monoclinic HfO2 [P21/c], Ca on Hf's site next to interstitial F, net spin 1 μB at charge -2 and 0 μB at charge -3, in a metastable form at charge -3 by DD-r2SCAN (remark: one charge is never the lowest (negative U); such values missed their lab check) -> E_em^vert (e⁻ capture, initial q = -2) 1.92 eV, vertical photoionization energy for electron emission from charge state -3 5.35 eV
beta-Ga2O3 [C2/m], S on O's site next to a vacancy of Ga, on the Ga site with 4 O neighbours at a mean 1.84 Å and the O site with 4 Ga neighbours at a mean 2.01 Å, net spin 1 μB at charge +2 and 0 μB at charge +1, in a metastable form at charge +2 and +1 by r²SCAN (remark: it has rearranged away from the named sites; one charge is never the lowest (negative U); the same atoms are lower as another defect) -> mass-weighted lattice relaxation ΔQ between the +2 and +1 charge states 2.56 amu^½ Å, maximum ionic displacement between the +2 and +1 charge states 0.16 Å
(101) surface of α-cristobalite SiO₂ with 4.9 Q³ silanols per nm², reaction O-H* + SiMe(OMe)3 + MeNH2 → O-SiMe(OMe)2* + MeOH + MeNH2 (first ligand exchange), 1.63 nm² supercell by r2SCAN+rVV10 -> vacuum-aligned highest occupied eigenvalue of the initial slab -8.31 eV, lowest unoccupied energy level of the starting slab with respect to vacuum -1.60 eV, vacuum-referenced highest occupied level of the reacted slab once any volatile product has desorbed -7.13 eV, post-reaction slab LUMO (vs. vacuum, any volatile product removed) -1.01 eV
Ti₂AlN [#194], Cᵢ diffusion, ground state C_N with the N atom pushed out, fast direction lying in (001), p(CH₄) = p(H₂) = 1 bar, infinite dilution, compound formation suppressed by r2SCAN + harmonic transition-state theory (remark: not checked against measurements; the lowest interstitial has a host atom off its site, which may take a high barrier to reach; in the undisturbed crystal it would dissolve less, bind to vacancies more strongly and perhaps move faster; reaching this path from the most stable site may cost more; beyond the dilute limit, so only a formal value) -> log10 permeability in atoms/(m·s) at 800 °C 13.0
O elimination from cyclo[C(CH₂CH₃)(O)CHCHCHCH]* to give (EtCp)* + O* on Ir(100) by rev-vdW-DF2 -> breaking C-O bond distance at the TS 1.94 Å, ν‡ (magnitude of the imaginary frequency, fixed slab) 307 cm⁻¹, q_ads(TS), net Bader charge -0.71 e, ZPE correction to E_a,fwd -0.09 eV
Y interstitial in amorphous SiBCN with an H content of 8%, q = +3, midgap Fermi level, mean over the most stable site in each supercell by DD-PBE0 on r2SCAN geometries (remark: not checked against measurements; the glass is a bond-switching model; the guest binds to a flaw of the glass in some cells; the glass settled further in some cells) -> insertion energy relative to an isolated Y atom -5.81 eV
clean Pd(100) surface after uptake of 9.9 Cl atoms/nm², removal of one surface atom as PdCl2(g), 1.21 nm² surface cell by RPBE//r2SCAN+rVV10 (remark: not checked against measurements; an upper bound; its electronic state is in doubt; r2SCAN+rVV10's magnetism here may be an artefact) -> minimum removal energy over the sites sampled, any ligands coming from the surface 0.05 eV
RbNbO₃ defect pyrochlore, at zero stress by r2SCAN+rVV10 (remark: not checked against measurements; the perovskite cell is probably only metastable; the defect-pyrochlore cell's phonons weren't tested) -> energy relative to perovskite 131.3 meV per formula unit
MFM capacitor at V = 0 (film: Pca21 HfO₂ (001), both electrodes: W (110)), 8 cation planes thick, bcc W strained to fit the film, abrupt single-domain model, polarization counted from cubic fluorite, with 1 O added for each outermost cation at its top interface, polarized toward the top interface, at the interface that the polarization points toward by r2SCAN+rVV10 (remark: not checked against measurements) -> d(outermost film cations–first electrode plane) 2.75 Å, rumpling of the electrode's first atomic plane 0.50 Å, net Bader charge on the half of the electrode adjacent to the interface 7.19 e/nm², ⟨q_Bader⟩ of the film's outermost O atoms -1.24 e, furthest extent of the film's oxygen beyond its last cation layer towards the electrode 1.34 Å
(1̄11)-oriented monoclinic ZrO₂ after surface hydroxylation (4.5 × 10¹⁴ OH/cm² in bridging sites), C atom (bonded to H and 2 N; C-N 1.33 to 1.34 Å) of intact adsorbed 1,2,4-triazole, adsorption density 0.75 nm⁻² by HSE06 ΔSCF on r2SCAN+rVV10 geometries (remark: its lab check passed, but had no case like this) -> binding energy E_b of the carbon 1s level with respect to the vacuum level of the surface without adsorbates (calibrated to one measured line) 291.92 eV
m-phase Hf₀.₅Zr₀.₅O₂ (P21/c) containing lanthanum at 9.38% and phosphorus at 9.38% of all cations, fully relaxed Hf₁₃Zr₁₃La₃P₃O₆₄ supercell, one special quasi-random structure by LDA (remark: not checked against measurements) -> mean high-frequency relative permittivity 4.88
gaseous GaMe(NMe2), name: (dimethylamido)(methyl)gallium by binary-encounter-Bethe (BEB) theory on Hartree-Fock orbitals with an ωB97M-V threshold (remark: this method missed its lab check) -> maximum total EI cross section 14.0 Å²